Calculated properties

Formula; Space group; Case; Method; Remark; Result
gas-phase abstraction pathway from SiH2Cl2 + Br to SiHCl2 + HBr; -; -; CCSD(T)//ωB97X-D3(BJ); "the same calculation in ωB97M-V missed its lab check on activation energies; the saddle lies below the separated products; its basis overbinds saddles with such heavy atoms, so the barrier is probably too low"; activation enthalpy at 298 K (from separated reactants, doublet path) 18.9 kJ/mol
H2O2 adsorbed on the Rh(111) surface precovered with 11.9 × 10^14 O atoms/cm²; -; 1.01 nm² cell; r²SCAN+rVV10//rev-vdW-DF2; "the same calculation in rev-vdW-DF2 missed its lab check on clean surfaces; an adsorbed state may be short-lived; the slab's lower magnetic state isn't used"; change in adsorption energy from the clean surface (positive if weaker) -0.11 eV
clean NiAl(110); -; ordered monolayer of the phosphonic acid C6H2F5O3P (R-PO(OH)2 → RPO3H* + ½ H2, R = pentafluorophenyl), 3.46 molecules per nm², 2 per cell; optB88-vdW on rev-vdW-DF2 geometries; not checked against measurements; reaction energy per molecule (from the uncoated surface and the gas, negative if favourable) -2.85 eV
substrate-free Hf0.5Zr0.5O2 film with a thickness of 4 cation layers, cut parallel to the (001) plane of the polar Pca21 crystal; -; polar axis c, Hf and Zr in alternate planes, with 2 H2O taken up on each face per 26 Å² cell; PBEsol on r²SCAN+rVV10 geometries; "not checked against measurements; includes the effect of the field from its faces' net charge; it may have no barrier to the lower form; only metastable"; "excess energy per surface area (mean of both faces, relative to the crystal and free H2O at 0 K) -0.044 J/m²; energy relative to the bulk monoclinic (P21/c) phase and free H2O at 0 K 37.5 meV per cation"
gas-phase dissociation Zr(SiH3)(NMe2)3⁻ → Zr(NMe2)3 + SiH3⁻; -; -; ωB97M-V//ωB97X-D3(BJ); not checked against measurements; dissociation energy at 0 K 1.66 eV
Si-doped GaP (F-43m, 3.9×10²⁰ cm⁻³, 1.56% of Ga sites substituted); -; periodic array of neutral dopants, at the undoped r2SCAN lattice, no spin-orbit coupling; LAK on r²SCAN geometries; "the same calculation in HSE06 missed its lab check; the sampled k-points may miss some valleys"; "Fermi level above the valence band edge 2.328 eV; optical effective mass of the electrons 0.425 m_e; unscreened plasma energy 1.12 eV"
interstitial H near the interface of Al2O3 on cation-terminated In0.5Ga0.5As(001); -; 0.1 Å into the amorphous Al2O3 from interface 1, the upper cation-terminated (001) face of In0.5Ga0.5As against Al2O3, bonded to 1 O at charge +1, bonded to 1 O at charge -1; r2SCAN meta-GGA; "one site in one model; the H stays a proton, with its electrons on the stack's own atoms; the same calculation in HSE06 missed its lab check"; effective correlation energy U (charge 0) -0.36 eV
interstitial O atom close to the interface between SiO2 and 4H-SiC(11-20); -; 0.8 Å into the amorphous SiO2 from interface 1, bonded to 2 Si at charge +1, bonded to 2 Si at charge -2, Fermi level at the VBM of 4H-SiC, against O2 molecules; HSE06 hybrid DFT; "one site in one model; its rebonding leaves an atom further out short of a bond; the defect moves or rebonds away from this site; its depth differs with its charge; not checked against measurements"; formation energy (charge -1) 1.33 eV
gaseous GaH3(AsH3); -; name: (arsine)trihydridogallium; binary-encounter-Bethe (BEB) theory on G0W0 levels//ωB97X-D3(BJ); this method missed its lab check; peak total electron-impact ionization cross section 9.85 Å²
HfO2; Pca2_1, #29; aluminum-silicon pair (Al_{Hf}–Si_{Hf}), charge 0, spin 1/2, about C1 symmetry, nucleus: O with 1 Si at 1.66 Å and 2 Hf at 2.19 to 2.34 Å, 2.57 Å from the atom with the most spin; PBEsol on HSE06 geometries; "a lower, rearranged state exists; the electron may be partly the host's own"; "isotropic ¹⁷O hyperfine coupling a -12.9 MHz; axial ¹⁷O hyperfine coupling b (A∥ = a + 2b) -14.7 MHz; quadrupole coupling eQVzz/h of ¹⁷O -3.79 MHz; net spin on the atom (in its Voronoi cell) 0.091 electrons"
amorphous In-Zn oxide (In:Zn = 1:1); -; "O atom (bonded to 3 In and 1 Zn; 3.14 Å from the defect) at an O vacancy holding two H (charge +2; as one H on metal and a hydroxyl; the missing O was bonded to 2 In and 2 Zn; nearest metals Zn at 1.9 Å, In at 2.1 Å, Zn at 2.6 Å, In at 3.0 Å and In at 3.6 Å)"; r2SCAN meta-GGA; "such values missed their lab check; a learned potential made the glass"; "quadrupole coupling C_Q of ¹⁷O -1.43 MHz; field-gradient asymmetry η 0.60"
one Nb atom on a free-standing octahedral (1T) HfSe2 monolayer missing one Se atom from its upper face; -; -; rev-vdW-DF2 on r²SCAN+rVV10 geometries; the same calculation in r2SCAN+rVV10 missed its lab check; energy relative to an adatom on the pristine sheet (at its deepest site) -0.30 eV
gaseous YCp2(SH); -; name: bis(cyclopentadienyl)(sulfanyl)yttrium; binary-encounter-Bethe (BEB) theory on G0W0 levels//ωB97X-D3(BJ); not checked against measurements; "electron-impact ionization rate coefficient (Maxwellian electrons, kT = 2 eV) 1.7e-15 m³/s; electron-impact ionization rate coefficient (Maxwellian electrons, kT = 3 eV) 1.1e-14 m³/s; electron-impact ionization rate coefficient (Maxwellian electrons, kT = 5 eV) 5.9e-14 m³/s; electron-impact ionization rate coefficient (Maxwellian electrons, kT = 10 eV) 2.6e-13 m³/s"
W on Ga's site near the interface of amorphous Al2O3 on β-Ga2O3(-201); -; 0.3 Å into the β-Ga2O3 from interface 1; r2SCAN meta-GGA; "one site in one model; one charge is only metastable"; transition level above valence band of β-Ga2O3 (+1/0) 3.76 eV
quartz (SiO2); P3_221, #154; sulfur-tin pair (S_{O}–Sn_{Si}), charge +3, spin 1/2, about C1 symmetry, nucleus: Si with 4 O at 1.57 to 1.75 Å, 2.95 Å from the atom with the most spin; PBEsol on HSE06 geometries; -; net spin on the atom (in its Voronoi cell) 0.003 electrons
wurtzite GaN; P6_3mc, #186; manganese-fluorine pair (Mn_{Ga}–F_{i}), charge -1, spin 2, about Cs symmetry, nucleus: Ga with 4 N at 1.94 to 1.96 Å, 3.2 Å from the atom with the most spin; r²SCAN on HSE06 geometries; -; "quadrupole coupling eQVzz/h of ⁶⁹Ga -4.12 MHz; net spin on the atom (in its Voronoi cell) 0.009 electrons"
diamond cubic Si; Fd-3m, #227; bismuth-silicon pair (Bi_{Si}–Si_{i}), net spin 1 μB at charge +2 and 0 μB at charge +1, in a metastable form at charge +1; HISS; "one charge is never the lowest (negative U); it has rearranged away from the named sites; the pair isn't bound at some charges; from an extrapolated curve; such barriers missed their lab check, and real ones can be far lower"; classical capture barrier from the configuration-coordinate curves (hole capture at charge +1) 0.06 eV
amorphous In-Zn-O with In:Zn = 1:2; -; "O atom (bonded to 1 In and 3 Zn; 3.67 Å from the defect) at interstitial H (charge +1; as a hydroxyl; nearest metals Zn at 2.4 Å, Zn at 2.5 Å, Zn at 2.5 Å, In at 2.6 Å and Zn at 2.6 Å)"; LAK on r²SCAN geometries; "such values missed their lab check; a learned potential made the glass"; quadrupole coupling C_Q of ¹⁷O -1.99 MHz
borosilicate glass with an atomic ratio B:Si = 4:15 (modeled as Si30B8O72); -; reaction B-O + HCl → B-Cl + H-O of one molecule with one B-O bond, at one 1.36 Å bond picked as typical, with the attacked B bonded to 3 O, and the leaving O to 1 B and 1 Si at an angle of 143° to the bond, in the product; r²SCAN+rVV10; the glass is a bond-switching model; "distance from the attacked B to the leaving O 2.25 Å; distance from the attacked B to the molecule's Cl 1.80 Å; distance from the molecule's Cl to the transferred H 2.48 Å; distance from the leaving O to the transferred H 0.97 Å"
polar orthorhombic ZrO2 (space group Pca2_1) with 6.25% of the cations replaced by Sr and 12.5% by Nb; -; stress-free, one quasi-random Zr26Nb4Sr2O64 cell, lowest unconstrained path found for polarization reversal in 32 formula units; r2SCAN meta-GGA; not checked against measurements; switching barrier 11.5 meV per formula unit
single layer of NbOI2-type NbOI2; -; at -2% strain along the halogen-bridged axis with the other axis held, relaxed from a polar start; DFT (PBEsol); not checked against measurements; "lattice constant along the metal-oxygen chain axis 3.860 Å; lattice constant along the halogen-bridged axis 7.317 Å; thickness between its outer atomic planes 4.59 Å; metal dimerization (long minus short metal-metal distance across the halogen bridges) 1.201 Å; in-plane 2D polarization 52 pC/m; effective charge of a metal atom over its polar displacement 10.4 e"
the gas-phase dissociation Ti(NCO)(NMe2)3 → Ti(NCO)(NMe2)2 + NMe2; -; -; ωB97M-V//ωB97X-D3(BJ); not checked against measurements; bond dissociation energy at 0 K 3.24 eV
Pd2Si; P-62m, #189; unsupported (11-20) film with a thickness of 0.32 nm, made, 5 atomic layers, unlike faces with the top one Pd-terminated and cut 0.44 Å above the next Pd layer, 300 K, current along [0001]; r2SCAN meta-GGA; not checked against measurements; "ballistic conductance per width (Fermi level shifted by +0.1 eV) 1.40 G₀/nm; ballistic conductance per width (Fermi level shifted by +0.2 eV) 1.83 G₀/nm"
the aqueous cleavage of the Ge-Ge bond of Ge(GeH3)(OH)2-GeH3 (a cluster model of germanium) by HF2⁻; -; no further explicit waters, etchant at 1 mol/L, associative path; B3LYP-D4/C-PCM; "this method missed its lab check; with so few waters the barrier may be far off; ωB97M-V's barriers for Ge and SiGe are far above those from measured etch rates"; Gibbs energy rise at 25 °C (between the two points that set ωB97M-V's barrier) 111.1 kJ/mol